{"compound": "adlayer of CN on the Si-terminated (110) surface of Mo3Si", "system": "surface cell area 1.35 nm²", "method": "rev-vdW-DF2", "remark": "not checked against measurements; the surface itself rearranges", "mean formation energy per adsorbate (8.9 per nm², against CH4(g), NH3(g) and H2(g)) [eV]": 2.66}
{"compound": "adlayer of tmm on Ru(10-11)", "system": "0.93 nm² cell, tmm: trimethylenemethane", "method": "optB88-vdW//rev-vdW-DF2", "remark": "a forced packing, past saturation", "mean formation energy per adsorbate (5.4 per nm², against CH4(g) and H2(g)) [eV]": 3.90}
{"compound": "an adlayer of atomic Ni on Ni(111)", "system": "0.85 nm² cell", "method": "rev-vdW-DF2", "remark": "not checked against measurements", "mean formation energy per adsorbate (1.2 per nm², against Ni(s)) [eV]": 1.17, "mean formation energy per adsorbate (18.9 per nm², against Ni(s)) [eV]": 0.01}
{"compound": "CHC overlayer on NiSi(111) with both Ni and Si exposed", "system": "surface cell area 1.16 nm²", "method": "rev-vdW-DF2", "remark": "not checked against measurements; the surface itself rearranges; at best metastable in rev-vdW-DF2", "mean formation energy per adsorbate (8.6 per nm², against CH4(g) and H2(g)) [eV]": 3.52}
{"compound": "an adlayer of (CH3)3CN on Si-terminated tetragonal MoSi2(112)", "system": "1.65 nm² cell", "method": "r2SCAN+rVV10//rev-vdW-DF2", "remark": "not checked against measurements", "mean formation energy per adsorbate (0.6 per nm², against CH4(g), NH3(g) and H2(g)) [eV]": 2.05, "mean formation energy per adsorbate (1.2 per nm², against CH4(g), NH3(g) and H2(g)) [eV]": 2.08, "mean formation energy per adsorbate (1.8 per nm², against CH4(g), NH3(g) and H2(g)) [eV]": 2.12, "mean formation energy per adsorbate (2.4 per nm², against CH4(g), NH3(g) and H2(g)) [eV]": 2.14, "mean formation energy per adsorbate (3.0 per nm², against CH4(g), NH3(g) and H2(g)) [eV]": 2.36, "mean formation energy per adsorbate (3.6 per nm², against CH4(g), NH3(g) and H2(g)) [eV]": 2.57}
{"compound": "CH overlayer on Ti5Si3(0001) with both Si and Ti exposed", "system": "surface cell area 1.44 nm²", "method": "r2SCAN+rVV10//rev-vdW-DF2", "remark": "not checked against measurements; the surface itself rearranges; run without spin, with rev-vdW-DF2's change with spin added; the program warned about an electronic state", "mean formation energy per adsorbate (9.7 per nm², against CH4(g) and H2(g)) [eV]": 1.29}
{"compound": "CH3O adsorbate layer on the N termination of ε-TaN(10-11)", "system": "surface cell area 1.12 nm²", "method": "RPBE//rev-vdW-DF2", "remark": "not checked against measurements; the surface itself rearranges; a forced packing, past saturation", "mean formation energy per adsorbate (11.6 per nm², against CH4(g), H2O(g) and H2(g)) [eV]": 1.08, "mean formation energy per adsorbate (12.5 per nm², against CH4(g), H2O(g) and H2(g)) [eV]": 1.40}
{"compound": "CH* adlayer on C49-TiSi2(021) (Si termination, a < c < b)", "system": "surface cell area 1.36 nm²", "method": "RPBE//rev-vdW-DF2", "remark": "not checked against measurements", "mean formation energy per adsorbate (0.7 per nm², against CH4(g) and H2(g)) [eV]": 1.05, "mean formation energy per adsorbate (2.2 per nm², against CH4(g) and H2(g)) [eV]": 1.00, "mean formation energy per adsorbate (3.7 per nm², against CH4(g) and H2(g)) [eV]": 1.00, "mean formation energy per adsorbate (4.4 per nm², against CH4(g) and H2(g)) [eV]": 1.18, "mean formation energy per adsorbate (5.9 per nm², against CH4(g) and H2(g)) [eV]": 1.44, "mean formation energy per adsorbate (7.4 per nm², against CH4(g) and H2(g)) [eV]": 1.62}
{"compound": "an adlayer of CH3O on Al/Ir-terminated IrAl(110)", "system": "1.02 nm² cell", "method": "r2SCAN+rVV10//rev-vdW-DF2", "remark": "not checked against measurements", "mean formation energy per adsorbate (1.0 per nm², against CH4(g), H2O(g) and H2(g)) [eV]": 0.34, "mean formation energy per adsorbate (2.9 per nm², against CH4(g), H2O(g) and H2(g)) [eV]": 0.34, "mean formation energy per adsorbate (3.9 per nm², against CH4(g), H2O(g) and H2(g)) [eV]": 0.39, "mean formation energy per adsorbate (5.9 per nm², against CH4(g), H2O(g) and H2(g)) [eV]": 0.44}
{"compound": "atomic titanium adsorbed as a layer on Al-terminated Al3Ti(110)", "system": "surface cell area 1.4 nm²", "method": "rev-vdW-DF2", "remark": "not checked against measurements; lies above a mixture of thinner and denser layers in rev-vdW-DF2", "mean formation energy per adsorbate (5.7 per nm², against Ti(s)) [eV]": 0.50, "mean formation energy per adsorbate (8.6 per nm², against Ti(s)) [eV]": 0.35}
{"compound": "an adlayer of atomic N on Si-terminated Mo5Si3(110)", "system": "1.01 nm² cell", "method": "RPBE//rev-vdW-DF2", "remark": "not checked against measurements", "mean formation energy per adsorbate (1.0 per nm², against N2(g)) [eV]": -0.55}
{"compound": "an adlayer of Me-amd on Si-terminated MnP-type RhSi(011) (axes b < a < c)", "system": "1.58 nm² cell, Me-amd: N,N'-dimethylacetamidinate", "method": "r2SCAN+rVV10//rev-vdW-DF2", "remark": "not checked against measurements", "mean formation energy per adsorbate (0.6 per nm², against CH4(g), NH3(g) and H2(g)) [eV]": 3.03, "mean formation energy per adsorbate (1.3 per nm², against CH4(g), NH3(g) and H2(g)) [eV]": 3.13, "mean formation energy per adsorbate (1.9 per nm², against CH4(g), NH3(g) and H2(g)) [eV]": 3.20, "mean formation energy per adsorbate (2.5 per nm², against CH4(g), NH3(g) and H2(g)) [eV]": 3.28, "mean formation energy per adsorbate (3.2 per nm², against CH4(g), NH3(g) and H2(g)) [eV]": 3.43, "mean formation energy per adsorbate (3.8 per nm², against CH4(g), NH3(g) and H2(g)) [eV]": 3.68}
{"compound": "an adlayer of atomic Si on Ni-terminated δ-Ni2Si(100) (axes b < a < c)", "system": "1.05 nm² cell", "method": "optB88-vdW//rev-vdW-DF2", "remark": "not checked against measurements; the surface itself rearranges", "mean formation energy per adsorbate (19.1 per nm², against SiH4(g) and H2(g)) [eV]": -0.12}
{"compound": "adlayer of TiCp on Si-terminated TiSi(210) (axes b < c < a)", "system": "surface cell area 0.97 nm²", "method": "RPBE//rev-vdW-DF2", "remark": "not checked against measurements; the program warned about an electronic state", "mean formation energy per adsorbate (3.1 per nm², against Ti(s), CH4(g) and H2(g)) [eV]": 5.65}
{"compound": "Cl/RuAl(110) adlayer system with atomic Cl on the mixed Al/Ru termination", "system": "surface cell area 1.01 nm²", "method": "RPBE//rev-vdW-DF2", "remark": "not checked against measurements", "mean formation energy per adsorbate (1.0 per nm², against Cl2(g)) [eV]": -1.84, "mean formation energy per adsorbate (3.0 per nm², against Cl2(g)) [eV]": -1.82, "mean formation energy per adsorbate (4.9 per nm², against Cl2(g)) [eV]": -1.80, "mean formation energy per adsorbate (5.9 per nm², against Cl2(g)) [eV]": -1.79, "mean formation energy per adsorbate (7.9 per nm², against Cl2(g)) [eV]": -1.72, "mean formation energy per adsorbate (9.9 per nm², against Cl2(g)) [eV]": -1.42}
{"compound": "CH3O(ads) on Mo(321)", "system": "surface cell area 1.11 nm²", "method": "rev-vdW-DF2", "remark": "the surface itself rearranges; a forced packing, past saturation", "mean formation energy per adsorbate (16.2 per nm², against CH4(g), H2O(g) and H2(g)) [eV]": 1.03}
{"compound": "an adlayer of Cp on Si-terminated tetragonal WSi2(112)", "system": "1.66 nm² cell", "method": "optB88-vdW//rev-vdW-DF2", "remark": "not checked against measurements", "mean formation energy per adsorbate (0.6 per nm², against CH4(g) and H2(g)) [eV]": 4.74, "mean formation energy per adsorbate (1.2 per nm², against CH4(g) and H2(g)) [eV]": 4.75, "mean formation energy per adsorbate (1.8 per nm², against CH4(g) and H2(g)) [eV]": 4.86, "mean formation energy per adsorbate (2.4 per nm², against CH4(g) and H2(g)) [eV]": 4.87, "mean formation energy per adsorbate (3.0 per nm², against CH4(g) and H2(g)) [eV]": 4.96, "mean formation energy per adsorbate (3.6 per nm², against CH4(g) and H2(g)) [eV]": 4.97}
{"compound": "an adlayer of CN on Al/Ni-terminated NiAl(110)", "system": "0.94 nm² cell", "method": "rev-vdW-DF2", "remark": "not checked against measurements", "mean formation energy per adsorbate (1.1 per nm², against CH4(g), NH3(g) and H2(g)) [eV]": 2.27, "mean formation energy per adsorbate (3.2 per nm², against CH4(g), NH3(g) and H2(g)) [eV]": 2.35, "mean formation energy per adsorbate (4.3 per nm², against CH4(g), NH3(g) and H2(g)) [eV]": 2.34, "mean formation energy per adsorbate (6.4 per nm², against CH4(g), NH3(g) and H2(g)) [eV]": 2.38, "mean formation energy per adsorbate (8.5 per nm², against CH4(g), NH3(g) and H2(g)) [eV]": 2.56, "mean formation energy per adsorbate (9.6 per nm², against CH4(g), NH3(g) and H2(g)) [eV]": 2.68}
{"compound": "Si-terminated PtSi(011) surface with adsorbed Pt atoms (lattice axes b < a < c)", "system": "surface cell area 1.58 nm²", "method": "rev-vdW-DF2", "remark": "not checked against measurements; the surface itself rearranges; at best metastable in rev-vdW-DF2; lies above a mixture of thinner and denser layers in rev-vdW-DF2", "mean formation energy per adsorbate (5.1 per nm², against Pt(s)) [eV]": 0.16}
{"compound": "CsCl-type RuSi(110) slab with Ru/Si termination and a CN adsorbate layer", "system": "surface cell area 0.97 nm²", "method": "RPBE//rev-vdW-DF2", "remark": "not checked against measurements; the surface itself rearranges; lies above a mixture of thinner and denser layers in rev-vdW-DF2", "mean formation energy per adsorbate (7.2 per nm², against CH4(g), NH3(g) and H2(g)) [eV]": 3.41, "mean formation energy per adsorbate (9.3 per nm², against CH4(g), NH3(g) and H2(g)) [eV]": 3.63, "mean formation energy per adsorbate (10.3 per nm², against CH4(g), NH3(g) and H2(g)) [eV]": 3.76}
{"compound": "an adlayer of NH2 on Rh(211)", "system": "1.07 nm² cell", "method": "r2SCAN+rVV10//rev-vdW-DF2", "remark": "the surface itself rearranges; lies above a mixture of thinner and denser layers in rev-vdW-DF2; the slab's lower magnetic state isn't used", "mean formation energy per adsorbate (13.1 per nm², against NH3(g) and H2(g)) [eV]": -0.08}
{"compound": "an adlayer of atomic C on Sc/Si-terminated ScSi(010) (axes c < a < b)", "system": "1.16 nm² cell", "method": "optB88-vdW//rev-vdW-DF2", "remark": "not checked against measurements; the surface itself rearranges", "mean formation energy per adsorbate (12.0 per nm², against CH4(g) and H2(g)) [eV]": 1.98}
{"compound": "an adlayer of atomic H on Si-terminated IrSi(011) (axes b < a < c)", "system": "1.57 nm² cell", "method": "r2SCAN+rVV10//rev-vdW-DF2", "remark": "not checked against measurements; at best metastable in rev-vdW-DF2", "mean formation energy per adsorbate (20.3 per nm², against H2(g)) [eV]": -0.30, "mean formation energy per adsorbate (22.9 per nm², against H2(g)) [eV]": -0.19, "mean formation energy per adsorbate (23.5 per nm², against H2(g)) [eV]": -0.14}
{"compound": "N,N'-dimethylacetamidinate adsorbates on the Al/Co-terminated CoAl(110) surface", "system": "1.6 nm² cell, Me-amd: N,N'-dimethylacetamidinate", "method": "r2SCAN+rVV10//rev-vdW-DF2", "remark": "not checked against measurements; at best metastable in rev-vdW-DF2; a forced packing, past saturation; the program warned about an electronic state; the slab's lower magnetic state isn't used", "mean formation energy per adsorbate (5.0 per nm², against CH4(g), NH3(g) and H2(g)) [eV]": 5.17}